Computed values

Within B3LYP-D4/C-PCM with 12 explicit outer waters, aqueous [WO3F(OH)]²⁻ (trigonal bipyramidal, singlet) is found to have a W–F bond length (avg.) of 2.200 Å, an average W–O(oxo) bond length of 1.774 Å, an average W–O distance to the hydroxo ligands of 1.983 Å, a number of solute–H···OH₂ hydrogen bonds to the outer waters of 1 and a number of HOH···solute hydrogen bonds from the outer waters of 9.